Computed values

| Crystal | Theory | Remark | Result |
|---|---|---|---|
| a-TiO2-ZnO-Ta2O5 (molar ratio 56.8:29.5:13.6) | r2SCAN+rVV10 | a learned potential made the glass | density 5.401 g/cm³; Young's modulus 103 GPa; mean coordination of the cations 5.27; mean bond length 1.952 Å; formation energy -2.89 eV/atom |
| a-Ge45Se38Te17 | r2SCAN+rVV10 | a learned potential made the glass | density 4.925 g/cm³; Young's modulus 26.1 GPa; mean coordination 2.88; mean bond length 2.534 Å; formation energy -0.0879 eV/atom |
| amorphous Ge50Ga6Te44 | DFT-r2SCAN | a learned potential made the glass | static dielectric constant 28.6 |
| amorphous HfO2-doped SnO2 (22 mol% HfO2) | r2SCAN+rVV10 | a learned potential made the glass | density 7.187 g/cm³; Young's modulus 139 GPa; mean coordination of the cations 6.01; mean bond length 2.081 Å; formation energy -2.17 eV/atom |